DFT results

AlMe3 adsorbed on fluorinated rutile SnO2(110), with 4.7 terminal F and 4.7 bridging F per nm², coverage 0.78 per nm², reacted: its Al on 2 F, rearranged, and in the adsorbate 1 Al-C bond opened and 1 C-C bond formed by r2SCAN+rVV10 (remark: not checked against measurements; electrons probably enter the slab's conduction band, so it's sensitive to the cell and method; depends on the slab's thickness) → reactive adsorption energy (against half a free Al2Me6 molecule) -3.08 eV